Calculated properties

[DFT-PBEsol] Ca2Ag (space group P-62m) (remark: doubtful): density of electronic states g(E) within roughly 0.2 eV on either side of the Fermi level = 0.713 states/eV per atom
[DFT-PBEsol] Rh2Zn (space group I4/mmm), (001) surface, 16.4 Å film: density of electronic states g(E) within roughly 0.2 eV on either side of the Fermi level = 1.559 states/eV per atom
[r²SCAN+SOC] (110) monoclinic CNbTa3 surface (space group C2/m), thickness t = 9.4 Å: density of electronic states g(E) within roughly 0.2 eV on either side of the Fermi level = 0.826 states/eV per atom
[DFT-HSE06] (001) orthorhombic CaRhSn2 surface (space group Cmcm), thickness t = 14.9 Å (remark: doubtful): density of electronic states g(E) within roughly 0.2 eV on either side of the Fermi level = 0.346 states/eV per atom
[optPBE-vdW] (001) monoclinic Mo2V7W2 surface (space group C2/m), thickness t = 11.4 Å: density of electronic states g(E) within roughly 0.2 eV on either side of the Fermi level = 0.981 states/eV per atom
[vdW-DF-C09] Cr2PdTe6 (space group P-31m): density of electronic states g(E) within roughly 0.2 eV on either side of the Fermi level = 0.427 states/eV per atom, spin polarization P close to the Fermi level = 28.16 %, maximum spin magnetic moment on a single atom = 2.772 μ_B
[rVV10] Sb2AsSe2 (space group C2/m): density of electronic states g(E) within roughly 0.2 eV on either side of the Fermi level = 0.040 states/eV per atom
[DFT-HSE06] tetragonal MoTa6 (space group I4/mmm): density of electronic states g(E) within roughly 0.2 eV on either side of the Fermi level = 0.965 states/eV per atom
[DFT-PBEsol] orthorhombic B3NbSc (space group Cmcm): density of electronic states g(E) within roughly 0.2 eV on either side of the Fermi level = 0.289 states/eV per atom, isotropic shear modulus μ (Hill approximation) = 211.6 GPa, modulus of elasticity (Hill average) = 488.2 GPa, ν_VRH = 0.154, longitudinal wave speed cL in a polycrystal = 9.709 km s⁻¹, polycrystalline shear wave velocity = 6.210 km s⁻¹
[DFT (LDA)] TiMo4 (space group R-3m), (0001) surface, 13.6 Å film: density of electronic states g(E) within roughly 0.2 eV on either side of the Fermi level = 0.676 states/eV per atom
[mBEEF] (11-20) trigonal Ba2Rh surface (space group P-3m1), thickness t = 11.1 Å: density of electronic states g(E) within roughly 0.2 eV on either side of the Fermi level = 0.916 states/eV per atom
[DFT-PBEsol] RuV, film, in (110) orientation,, around 13 angstroms thick, outermost ruthenium swapped out for copper (remark: doubtful): density of electronic states g(E) within roughly 0.2 eV on either side of the Fermi level = 1.319 states/eV per atom
[DFT (LDA)] SrN (space group C2/m), (110) surface, 9.0 Å film: density of electronic states g(E) within roughly 0.2 eV on either side of the Fermi level = 0.852 states/eV per atom
[r²SCAN+rVV10+SOC] tetragonal AlPt5 (space group P4/mmm): density of electronic states g(E) within roughly 0.2 eV on either side of the Fermi level = 0.956 states/eV per atom
[DFT-HSE06] Ta5Fe (space group P4/mmm), (101) surface, 9.1 Å film: density of electronic states g(E) within roughly 0.2 eV on either side of the Fermi level = 0.672 states/eV per atom, spin polarization P close to the Fermi level = -4.01 %, maximum spin magnetic moment on a single atom = 2.632 μ_B
[DFT-HSE06] (10-10) rhombohedral Rh4Sc3Zn surface (space group R-3m), thickness t = 3.8 Å: density of electronic states g(E) within roughly 0.2 eV on either side of the Fermi level = 0.359 states/eV per atom
[DFT-PBEsol] (100) orthorhombic CuGaZr surface (space group Pnma), thickness t = 6.5 Å: density of electronic states g(E) within roughly 0.2 eV on either side of the Fermi level = 1.053 states/eV per atom
[DFT-r2SCAN] PtNi3 (space group R-3m), (10-10) surface, 6.0 Å film: density of electronic states g(E) within roughly 0.2 eV on either side of the Fermi level = 0.886 states/eV per atom, spin polarization P close to the Fermi level = -61.69 %, maximum spin magnetic moment on a single atom = 1.079 μ_B
[DFT-PBEsol] (001) cubic Fe4Ga4Y3 surface (space group I-43m), thickness t = 7.3 Å: density of electronic states g(E) within roughly 0.2 eV on either side of the Fermi level = 1.004 states/eV per atom, spin polarization P close to the Fermi level = -12.84 %, maximum spin magnetic moment on a single atom = 1.829 μ_B
[HSE06+D3(BJ)] monoclinic SeTe3W2 (space group Pm), two-dimensional crystal, layer count 2: density of electronic states g(E) within roughly 0.2 eV on either side of the Fermi level = 0.121 states/eV per atom
[HISS] GeMgTa, film, in (001) orientation,, ≈14-Å-thick layer with the outermost Mg substituted by Al, indices in the ordered crystal's lattice basis: density of electronic states g(E) within roughly 0.2 eV on either side of the Fermi level = 0.332 states/eV per atom
[DFT-PBEsol] (111) AuCu3-type Sn3Yb surface, thickness t = 5.3 Å (remark: doubtful): density of electronic states g(E) within roughly 0.2 eV on either side of the Fermi level = 0.573 states/eV per atom
[DFT-HSE06] (110) tetragonal Au5Ca4In surface (space group P4/mmm), thickness t = 10.1 Å (remark: doubtful): density of electronic states g(E) within roughly 0.2 eV on either side of the Fermi level = 0.542 states/eV per atom
[DFT-HSE06] Sc2HfCu (space group P4/mmm), (110) surface, 6.7 Å film: density of electronic states g(E) within roughly 0.2 eV on either side of the Fermi level = 0.925 states/eV per atom
[DFT-PBEsol] (311) gamma′-Co3Ti surface, thickness t = 4.3 Å (remark: doubtful): density of electronic states g(E) within roughly 0.2 eV on either side of the Fermi level = 1.151 states/eV per atom, spin polarization P close to the Fermi level = -58.29 %, maximum spin magnetic moment on a single atom = 1.523 μ_B
[DFT-r2SCAN] (100) tetragonal Au4Cu3 surface (space group I4/mmm), thickness t = 4.4 Å (remark: doubtful): density of electronic states g(E) within roughly 0.2 eV on either side of the Fermi level = 0.341 states/eV per atom
[DFT-HSE06] (001) orthorhombic Np surface, thickness t = 3.5 Å: density of electronic states g(E) within roughly 0.2 eV on either side of the Fermi level = 1.123 states/eV per atom
[DFT-r2SCAN] (110) tetragonal HfRuSc4 surface (space group P4/mmm), thickness t = 9.0 Å: density of electronic states g(E) within roughly 0.2 eV on either side of the Fermi level = 1.157 states/eV per atom
[DFT-r2SCAN] YNpSb2 (space group P4/mmm): density of electronic states g(E) within roughly 0.2 eV on either side of the Fermi level = 0.180 states/eV per atom, Fermi velocity averaged over the Fermi surface = 4.077 10⁵ m/s, spin polarization P close to the Fermi level = 48.20 %, maximum spin magnetic moment on a single atom = 3.882 μ_B
[DFT-HSE06] Hf2Zn3, film, in (001) orientation,, around 8 angstroms thick, outermost zinc swapped out for mercury: density of electronic states g(E) within roughly 0.2 eV on either side of the Fermi level = 0.659 states/eV per atom
[DFT-HSE06] (11-20) rhombohedral N2Y3 surface (space group R-3m), thickness t = 3.5 Å: density of electronic states g(E) within roughly 0.2 eV on either side of the Fermi level = 0.676 states/eV per atom
[DFT-HSE06] tetragonal Ge3RuSr (space group I4mm): density of electronic states g(E) within roughly 0.2 eV on either side of the Fermi level = 0.468 states/eV per atom